First-principles data

Mo<sub>2</sub>O<sub>8</sub>Po (No. 164) | r²SCAN+D4 | net magnetic moment 0.00 μB per atom
Tb2ZnSb4 (P-4m2) | r²SCAN+rVV10 (remark: 4f moments left out) | net magnetic moment 0.00 μB per atom
In<sub>2</sub>S<sub>4</sub>Zn (No. 11) | r²SCAN+rVV10 | hole mass in the heaviest direction 6.79 mₑ | holes' distance to the next band at their edge 0.23 eV | electrons' least distance to the next band, among the states near their edge 0.44 eV | holes' least distance to the next band, among the states near their edge 0.14 eV | mean hole mass within the layers 4.40 mₑ
monoclinic N<sub>3</sub>Na | DFT-r2SCAN | net magnetic moment 0.00 μB per atom